First-principles data

At the r²SCAN+rVV10 level, one CH4 molecule in amorphous GeS2 (remark: not checked against measurements; a learned potential made the glass) shows a solution energy at the lowest site (from the free gas, negative if bound, median over 5 cells) of -0.29 eV and a solution energy at the lowest site with zero-point energy (from the free gas, negative if bound, median over 5 cells) of -0.25 eV. According to PBE0-D3(BJ) on r²SCAN+rVV10 geometries, one H2 molecule in amorphous phase of ZrSiO<sub>4</sub> (remark: not checked against measurements; a learned potential made the glass) has a solution energy at the lowest site (from the free gas, negative if bound, median over 5 cells) of -0.15 eV. At the rev-vdW-DF2 on r²SCAN+rVV10 geometries level, one He atom in amorphous phase of SnO<sub>2</sub> (remark: not checked against measurements; a learned potential made the glass) shows a solution energy at the lowest site (from the free gas, negative if bound, median over 5 cells) of 0.33 eV. According to rev-vdW-DF2 on r²SCAN+rVV10 geometries, one triplet O2 molecule in amorphous MgSiO3 (remark: not checked against measurements; a learned potential made the glass; the search can miss sites where the gas takes an electron or reacts) has a solution energy at the lowest site (from the free gas, negative if bound, median over 5 cells) of 0.24 eV. At the PBE0-D3(BJ) on r²SCAN+rVV10 geometries level, one He atom in amorphous phase of Y<sub>2</sub>O<sub>3</sub> (remark: not checked against measurements; a learned potential made the glass; in some cells counted from a lower form of the glass) shows a solution energy at the lowest site (from the free gas, negative if bound, median over 5 cells) of 0.21 eV. According to r²SCAN+rVV10, one Ar atom in amorphous phase of InGaZnO<sub>4</sub> (remark: not checked against measurements; a learned potential made the glass) has a solution energy at the lowest site (from the free gas, negative if bound, median over 5 cells) of 1.28 eV and a solution energy at the lowest site with zero-point energy (from the free gas, negative if bound, median over 5 cells) of 1.32 eV. At the r²SCAN on r²SCAN+rVV10 geometries level, one H2 molecule in amorphous phase of ZnSnO<sub>3</sub> (remark: not checked against measurements; a learned potential made the glass; for the intact gas, which may also react with the glass; in some cells a lower site may be missing) shows a solution energy at the lowest site (from the free gas, negative if bound, median over 3 cells) of 0.39 eV. According to r²SCAN on r²SCAN+rVV10 geometries, one triplet O2 molecule in amorphous phase of Ta<sub>3</sub>N<sub>5</sub> (remark: not checked against measurements; a learned potential made the glass; the search can miss sites where the gas takes an electron or reacts; for the intact gas, which may also react with the glass; in some cells the gas is partly an ion, which semilocal DFT favours, or some of the gas's spin passes to the glass) has a solution energy at the lowest site (from the free gas, negative if bound, median over 5 cells) of 0.97 eV.